DFT results

CH3CCH* on Al/Ni-terminated NiAl(110); r²SCAN+rVV10//rev-vdW-DF2 (remark: the same calculation in rev-vdW-DF2 missed its lab check); adsorption energy E_ads (negative = bound) -2.29 eV; formation energy (reference species: CH4(g), H2(g)) 3.02 eV
Ti5Si3 in P6_3/mcm, #193, ruthenium interstitial; r²SCAN (remark: not checked against measurements); Ru defect formation energy (reference: elemental bulk Ru) 1.08 eV